{"formula": "ordered Cs0.5Rb0.5NaZr0.5Ti0.5O3", "sg": "Amm2, no. 38", "xc": "PBEsol", "shear modulus (VRH average) [GPa]": 21.32, "E_VRH [GPa]": 56.89, "frequency of the highest optical mode at Γ in the computed cell [1/cm]": 774.8, "E_mix (ref. CsRbNa2Ti2O6 and CsRbNa2Zr2O6, both Amm2) [meV per atom]": 5.806, "isotropic Poisson ratio (VRH)": 0.334, "polycrystalline longitudinal elastic wave velocity v_l [km/s]": 4.477}
{"formula": "ordered HgSe0.25Te0.75", "sg": "P3m1, no. 156", "xc": "MACE-MPA-0 (machine-learned potential)", "shear modulus (VRH average) [GPa]": 13.04, "E_VRH [GPa]": 34.88, "c11 [GPa]": 56.59, "c12 [GPa]": 31.69, "c13 [GPa]": 21.99, "c33 [GPa]": 57.29}
{"formula": "Ba3Sc2ZrO9", "sg": "P-3m1, no. 164", "xc": "MACE-MPA-0 (machine-learned potential)", "shear modulus (VRH average) [GPa]": 54.26, "E_VRH [GPa]": 141.8, "c11 [GPa]": 191.2, "c12 [GPa]": 82.80, "c13 [GPa]": 92.92, "c33 [GPa]": 179.4}
{"formula": "TiMo2SiC4", "sg": "P3m1, no. 156", "xc": "HSE06", "shear modulus (VRH average) [GPa]": 76.15, "E_VRH [GPa]": 204.0, "c11 [GPa]": 361.7, "c12 [GPa]": 236.3, "c13 [GPa]": 135.1, "c33 [GPa]": 251.5}
{"formula": "ordered Hg0.8Cd0.2S", "sg": "R3m, no. 160", "xc": "PET-MAD-S 1.6 (machine-learned potential)", "shear modulus (VRH average) [GPa]": 12.16, "E_VRH [GPa]": 33.99, "c11 [GPa]": 77.09, "c12 [GPa]": 46.98, "c13 [GPa]": 41.74, "c33 [GPa]": 80.90}
{"formula": "TiCu2Al", "sg": "P63/mmc, no. 194", "xc": "SevenNet-0 (machine-learned potential)", "shear modulus (VRH average) [GPa]": 29.13, "E_VRH [GPa]": 80.98, "c11 [GPa]": 176.1, "c12 [GPa]": 118.2, "c13 [GPa]": 88.93, "c33 [GPa]": 164.2}
{"formula": "Ag2CdSiSSe3", "sg": "Cm", "xc": "LDA", "shear modulus (VRH average) [GPa]": 17.14, "E_VRH [GPa]": 47.21, "isotropic Poisson ratio (VRH)": 0.378, "polycrystalline longitudinal elastic wave velocity v_l [km/s]": 3.970, "transverse wave speed c_T in a polycrystalline solid [km/s]": 1.761}
{"formula": "InGa6P7", "sg": "I-4m2, no. 119", "xc": "PET-MAD-S 1.6 (machine-learned potential)", "shear modulus (VRH average) [GPa]": 46.50, "E_VRH [GPa]": 115.9, "c11 [GPa]": 146.7, "c12 [GPa]": 25.99, "c13 [GPa]": 55.15, "c33 [GPa]": 120.1}
{"formula": "ordered Hg0.5Zn0.5SnSb2", "sg": "I-4, no. 82", "xc": "GAM", "shear modulus (VRH average) [GPa]": 17.88, "E_VRH [GPa]": 44.92, "c11 [GPa]": 47.25, "c12 [GPa]": 21.99, "c13 [GPa]": 22.51, "c33 [GPa]": 47.67}
{"formula": "CuHg2GaTe3S", "sg": "P1, no. 1", "xc": "PET-OMat-S (machine-learned potential)", "shear modulus (VRH average) [GPa]": 18.29, "E_VRH [GPa]": 48.03, "frequency of the highest optical mode at Γ in the computed cell [1/cm]": 289.4, "E_mix (ref. CuHg2GaTe4 and CuHg2GaS4, both I-4) [meV per atom]": 14.25, "isotropic Poisson ratio (VRH)": 0.313, "polycrystalline longitudinal elastic wave velocity v_l [km/s]": 3.179}
{"formula": "Ag3TeF", "sg": "R3", "xc": "SevenNet-0 (machine-learned potential)", "shear modulus (VRH average) [GPa]": 3.50, "E_VRH [GPa]": 9.88, "c11 [GPa]": 48.38, "c12 [GPa]": 41.78, "c13 [GPa]": 17.29, "c33 [GPa]": 10.10}
{"formula": "TaNi6Zn", "sg": "P-6m2, no. 187", "xc": "PET-OMat-S (machine-learned potential)", "shear modulus (VRH average) [GPa]": 74.59, "E_VRH [GPa]": 198.5, "c11 [GPa]": 302.0, "c12 [GPa]": 153.4, "c13 [GPa]": 124.1, "c33 [GPa]": 348.9}
{"formula": "SrCaZrPbO6", "sg": "R3, no. 146", "xc": "PBEsol", "shear modulus (VRH average) [GPa]": 61.84, "E_VRH [GPa]": 160.6, "c11 [GPa]": 242.6, "c12 [GPa]": 115.8, "c13 [GPa]": 85.83, "c33 [GPa]": 168.2}
{"formula": "PtCd5", "sg": "P-6m2, no. 187", "xc": "PET-OMat-S (machine-learned potential)", "shear modulus (VRH average) [GPa]": 11.24, "E_VRH [GPa]": 31.44, "c11 [GPa]": 70.23, "c12 [GPa]": 47.81, "c13 [GPa]": 41.62, "c33 [GPa]": 66.25}
{"formula": "CaSc2SnO6", "sg": "R3, no. 146", "xc": "MACE-MPA-0 (machine-learned potential)", "shear modulus (VRH average) [GPa]": 68.75, "E_VRH [GPa]": 178.2, "c11 [GPa]": 257.4, "c12 [GPa]": 119.1, "c13 [GPa]": 88.74, "c33 [GPa]": 213.8}
{"formula": "ordered Sr0.5Ca0.5O", "sg": "R-3m, no. 166", "xc": "rigid-ion Morse (force field)", "shear modulus (VRH average) [GPa]": 52.00, "E_VRH [GPa]": 132.0, "c11 [GPa]": 158.9, "c12 [GPa]": 54.12, "c13 [GPa]": 71.01, "c33 [GPa]": 147.1}